First-principles data

amorphous InGaZnO4 (cooled at 3 K/ps), O atom (bonded to 1 In, 1 Ga and 1 Zn; 3.29 Å from the defect) at an O vacancy (charge 0; the missing O was bonded to 2 In, 1 Ga and 1 Zn; nearest metals Zn at 1.5 Å, In at 1.9 Å, Ga at 2.1 Å, In at 3.0 Å and Ga at 3.6 Å); r2SCAN meta-GGA (remark: such values missed their lab check; a learned potential made the glass; includes a lasting rearrangement of the glass); ¹⁷O quadrupole coupling constant (C_Q): 5.04 MHz; η (EFG): 0.62